Computed values

Formula & Symmetry & Case & Functional & Remark & Result & observed \\
\hline
LaNiInGa & Cmmm & - & DFT-PBEsol & - & density of states within about 0.2 eV of the Fermi level 0.749 states/eV per atom & - \\
Mo$_3$Co$_3$Ge$_2$Si & P$\bar{6}$ & - & DFT-r2SCAN & - & density of states within about 0.2 eV of the Fermi level 1.111 states/eV per atom & - \\
Fe$_2$Pt$_2$PdNi$_3$ & Pmm2 & - & DFT-PBEsol & - & density of states within about 0.2 eV of the Fermi level 0.867 states/eV per atom; spin polarisation near the Fermi level -56.14 %; largest spin moment on one atom 3.052 μB & - \\
alpha-Bi2Pd & C2/m & started as P-1 & r2SCAN+rVV10 & - & density of states within about 0.2 eV of the Fermi level 0.354 states/eV per atom & - \\
PbGe$_3$ & P$\bar{6}$m2 & - & DFT-PBEsol & - & density of states within about 0.2 eV of the Fermi level 0.174 states/eV per atom & - \\
MnFe$_2$Si & Fm$\bar{3}$m & - & DFT-PBE & - & density of states within about 0.2 eV of the Fermi level 1.001 states/eV per atom; mean Fermi velocity 1.299 10⁵ m/s; spin polarisation near the Fermi level 98.48 %; largest spin moment on one atom 2.418 μB & - \\
TiCoNi$_2$Al$_2$ & Amm2 & under uniaxial strain of -0.8% in the [010] direction & DFT-PBEsol & - & density of states within about 0.2 eV of the Fermi level 0.605 states/eV per atom; energy relative to the unstrained cell 0.462 meV/atom; uniaxial stress, positive in tension -1.486 GPa & - \\
Nb$_4$ZrN$_5$ & R$\bar{3}$m & at a pressure of 6 GPa & DFT-PBE & - & density of states within about 0.2 eV of the Fermi level 0.420 states/eV per atom & - \\
monoclinic CoGe & C2/m & ε$_{biax}$ = -2.4% in the (001) plane & DFT-PBEsol & - & density of states within about 0.2 eV of the Fermi level 0.533 states/eV per atom; mean in-plane stress, positive in tension -8.297 GPa & - \\
bcc Fe & - & - & DFT-r2SCAN & - & density of states within about 0.2 eV of the Fermi level 0.683 states/eV per atom; mean Fermi velocity 5.024 10⁵ m/s; spin polarisation near the Fermi level -66.25 %; largest spin moment on one atom 2.879 μB & ordered moment 2.2 μB (bcc, for Fe, 0 K, neutron diffraction) \\
TiTlAlAs2 & P-4m2 & - & DFT-PBE & - & density of states within about 0.2 eV of the Fermi level 0.778 states/eV per atom & - \\
ordered Ge$_{0.8}$Sn$_{0.2}$ & C2/m & - & DFT-PBE & - & density of states within about 0.2 eV of the Fermi level 0.048 states/eV per atom & - \\
GeSiCSn & Pmm2 & - & DFT-PBE & - & density of states within about 0.2 eV of the Fermi level 0.268 states/eV per atom; mean Fermi velocity 8.364 10⁵ m/s & - \\
Ta4Nb2N3 & Cm & -1% biaxial strain in the (001) plane & DFT-PBE & - & density of states within about 0.2 eV of the Fermi level 0.364 states/eV per atom & - \\
WN & P$\bar{6}$m2 & using the NbN cell parameters & LAK & - & density of states within about 0.2 eV of the Fermi level 0.545 states/eV per atom; mean Fermi velocity 6.617 10⁵ m/s & - \\
Cd$_3$Tl & R$\bar{3}$m & - & DFT (LDA) & - & density of states within about 0.2 eV of the Fermi level 0.339 states/eV per atom & - \\
ordered CdS$_{0.8}$Te$_{0.2}$ & I4/m & - & DFT (LDA) & doubtful & density of states within about 0.2 eV of the Fermi level 0.166 states/eV per atom & - \\
FeSe & P4/nmm & - & DFT (LDA) & doubtful & density of states within about 0.2 eV of the Fermi level 0.733 states/eV per atom; mean Fermi velocity 2.515 10⁵ m/s & - \\
TaWC$_2$ & R$\bar{3}$m & ε$_{biax}$ = -4.5% in the (10$\bar{1}$0) plane & DFT-PBEsol & - & density of states within about 0.2 eV of the Fermi level 0.394 states/eV per atom; mean Fermi velocity 6.919 10⁵ m/s; energy relative to the unstrained cell 98.23 meV/atom; mean in-plane stress, positive in tension -34.49 GPa & - \\
Na$_6$ZnSn$_2$ & C2/m & (010) biaxial strain, ε$_∥$ = -2.4%, ε$_⊥$ = 0 & DFT-PBEsol & - & density of states within about 0.2 eV of the Fermi level 0.096 states/eV per atom & - \\
Mg$_3$CuO$_4$ & C2/m & - & DFT-PBE & - & density of states within about 0.2 eV of the Fermi level 0.320 states/eV per atom; spin polarisation near the Fermi level -99.71 %; largest spin moment on one atom 0.591 μB & - \\
orthorhombic C1 Mo1 N1 Ti3 & Imm2, no. 44 & +3% uniaxial strain along [010] & AM05 & - & density of states within about 0.2 eV of the Fermi level 0.461 states/eV per atom & - \\
TiMoN$_2$ & P$\bar{6}$m2 & - & DFT-PBEsol & - & density of states within about 0.2 eV of the Fermi level 0.337 states/eV per atom; mean Fermi velocity 2.043 10⁵ m/s & - \\
NbN & Fm-3m & - & DFT (LDA) & doubtful & density of states within about 0.2 eV of the Fermi level 0.453 states/eV per atom & - \\
HfZr2CN2 & Imm2 & - & revPBE & - & density of states within about 0.2 eV of the Fermi level 0.276 states/eV per atom & - \\
MoWCrN$_3$ & P3m1 & - & r2SCAN+rVV10 & - & density of states within about 0.2 eV of the Fermi level 0.700 states/eV per atom & - \\
PdCoSi & Amm2 & - & DFT-PBE & - & density of states within about 0.2 eV of the Fermi level 0.732 states/eV per atom; spin polarisation near the Fermi level -33.51 %; largest spin moment on one atom 0.737 μB & - \\
TiAl & P$\bar{6}$m2 & - & DFT-r2SCAN & - & density of states within about 0.2 eV of the Fermi level 1.154 states/eV per atom; mean Fermi velocity 3.149 10⁵ m/s & - \\
AuAg$_2$Bi$_2$ & Cmce & ε$_{biax}$ = -2.4% in the (100) plane & DFT-PBEsol & doubtful & density of states within about 0.2 eV of the Fermi level 0.433 states/eV per atom & - \\
TaNbN2 & Pmc21 & - & DFT-PBE & - & density of states within about 0.2 eV of the Fermi level 0.295 states/eV per atom & - \\
rock-salt HfN & Fm$\bar{3}$m & ε$_{biax}$ = -2.4% in the (001) plane & DFT-PBE & - & density of states within about 0.2 eV of the Fermi level 0.287 states/eV per atom; mean Fermi velocity 11.18 10⁵ m/s & - \\
CeIr$_5$ & P6/mmm & at a pressure of 15 GPa & DFT-PBEsol & - & density of states within about 0.2 eV of the Fermi level 1.145 states/eV per atom & - \\